Simulation summary

Calculations on Pb5SSe2Te2 (space group R3m) with TM (remark: doubtful: it includes the strain energy of another functional's geometry) yield a relative energy vs. the R-3m ordering with 29% heteroatomic pairs of -0.038 meV atom⁻¹.